Calculated properties

1. lone copper adatom at a B step on Cu(111) whose edge has indium in every second site: transition-state theory on PBEsol with r²SCAN+rVV10's prefactor (remark: the same calculation in r2SCAN+rVV10 missed its lab check on barriers; the adatom is metastable, as it's lower once it enters or rearranges the surface; the added element's arrangement is assumed) per-path rate constant for interlayer hopping down the step at 25 °C 1300 s⁻¹, per-path rate constant for interlayer hopping down the step at 100 °C 120000 s⁻¹, per-path rate constant for interlayer hopping down the step at 250 °C 1.9e+07 s⁻¹, per-path rate constant for interlayer hopping down the step at 400 °C 3.2e+08 s⁻¹
2. single Cu adatom at a close-packed step of Al(100): transition-state theory on r²SCAN+rVV10 (remark: this method missed its lab check on barriers) per-path rate constant for interlayer hopping down the step at 25 °C 1.8e-08 s⁻¹, per-path rate constant for interlayer hopping down the step at 100 °C 0.00023 s⁻¹, per-path rate constant for interlayer hopping down the step at 250 °C 11 s⁻¹, per-path rate constant for interlayer hopping down the step at 400 °C 4400 s⁻¹
3. single Ag adatom at a close-packed step of Mo(110): transition-state theory on RPBE with r²SCAN+rVV10's prefactor (remark: the same calculation in r2SCAN+rVV10 missed its lab check on barriers) per-path rate constant for interlayer hopping down the step at 25 °C 4.3e+06 s⁻¹, per-path rate constant for interlayer hopping down the step at 100 °C 4.9e+07 s⁻¹, per-path rate constant for interlayer hopping down the step at 250 °C 7.9e+08 s⁻¹, per-path rate constant for interlayer hopping down the step at 400 °C 3.7e+09 s⁻¹
4. isolated Mo adatom at the A-type step (square microfacet) of Ru(0001): transition-state theory on r²SCAN+rVV10 with PBEsol's prefactor (remark: this method missed its lab check on barriers; the slab's magnetism may be an artefact) per-path rate constant for interlayer hopping down the step at 25 °C 9.5e-06 s⁻¹, per-path rate constant for interlayer hopping down the step at 100 °C 0.030 s⁻¹, per-path rate constant for interlayer hopping down the step at 250 °C 300 s⁻¹, per-path rate constant for interlayer hopping down the step at 400 °C 48000 s⁻¹
5. single Cu adatom at a B step (with a triangular microfacet) of fcc Co(111): transition-state theory on RPBE (remark: the same calculation in r2SCAN+rVV10 missed its lab check on barriers) per-path rate constant for interlayer hopping down the step at 25 °C 8100 s⁻¹, per-path rate constant for interlayer hopping down the step at 100 °C 380000 s⁻¹, per-path rate constant for interlayer hopping down the step at 250 °C 3.1e+07 s⁻¹, per-path rate constant for interlayer hopping down the step at 400 °C 3.5e+08 s⁻¹
6. a single Rh adatom at a B step (with a triangular microfacet), with Sb in every second site of its edge, of Rh(111): transition-state theory on RPBE with PBEsol's prefactor (remark: the same calculation in r2SCAN+rVV10 missed its lab check on barriers; the adatom is metastable, as it's lower once it enters or rearranges the surface; the added element's arrangement is assumed) per-path rate constant for interlayer hopping down the step at 25 °C 230 s⁻¹, per-path rate constant for interlayer hopping down the step at 100 °C 21000 s⁻¹, per-path rate constant for interlayer hopping down the step at 250 °C 3.5e+06 s⁻¹, per-path rate constant for interlayer hopping down the step at 400 °C 6.1e+07 s⁻¹
7. lone iridium adatom at a B step on Ir(111) whose edge has indium in every second site: transition-state theory on PBEsol with r²SCAN+rVV10's prefactor (remark: the same calculation in r2SCAN+rVV10 missed its lab check on barriers; the adatom is metastable, as it's lower once it enters or rearranges the surface; the added element's arrangement is assumed) per-path rate constant for interlayer hopping down the step at 25 °C 6.1e-07 s⁻¹, per-path rate constant for interlayer hopping down the step at 100 °C 0.0031 s⁻¹, per-path rate constant for interlayer hopping down the step at 250 °C 53 s⁻¹, per-path rate constant for interlayer hopping down the step at 400 °C 12000 s⁻¹